Computed values

At the r²SCAN level, HfMoCu [P4/nmm] shows a states at the Fermi level of 0.42 per eV per atom.